NH$_4$NaSO$_4$·2H$_2$O (space group P2$_1$2$_1$2$_1$), (101) surface plane, top layer H (out of H$_5$NaO$_2$), then H (out of HO), N, H, H$_2$O, O (out of HO), H$_4$NaO$_2$ (out of H$_5$NaO$_2$) and O, from the bulk band edges by r²SCAN+rVV10 => ionization energy 6.32 eV